r2SCAN+rVV10 run on RuW3Ni2Co2Al8 (space group Fmmm) finished: N(E) within ~0.4 eV of EF = 0.603 states/eV per atom
vdW-DF-cx run on HfPbN2 (space group P4/nmm) finished: heat of formation = -1.07 eV/atom